Si-site In at the junction of amorphous Ti₀.₅₀Si₀.₅₀ with Si (sample no. 19, layer 2, site no. 4, local environment: 1 Ti, 4 Si)
functional: a tunnelling model on r2SCAN (VASP, relaxed)
log₁₀[ρ_c/(Ω cm²)]: -9.20

H₃C–GeH₃ bond insertion by CFI
functional: CCSD(T) at the basis limit
insertion barrier height: 85.68 kJ/mol
reaction energy E_rxn: -272.25 kJ/mol
S–T gap of the attacking species: 119.03 kJ/mol

Σ13(510) GB of Cu (structure II)
functional: LDA (VASP, on a learned potential's structure, mesh ang: 45)
grain boundary energy (GBE): 1.17 J/m²

oxygen on a monolayer of Ru on Re(0001), after 14 L of O2 at 400 K
functional: PET-MAD (a learned potential)
adsorption energy E_ads of the final O adatoms: -1.97 eV
average adsorption energy per O atom: -3.16 eV

adsorbed oxygen on a single-layer Al skin on V(110) (slab strained by -0.6%)
functional: HSE06 (our DFT code)
adsorption energy of oxygen at a coverage of 1/4 ML: -4.17 eV
differential O chemisorption energy (1/4 → 1/2 ML): -4.11 eV
differential O adsorption energy from 1/2 to 1 ML: -4.50 eV
work function change at 1/4 ML: 0.31 eV